Cs3CaPb2Cl9 [P-3m1] by r²SCAN+rVV10 => band centre from the valence band top (filled shells, Cl 3p) -2.15 eV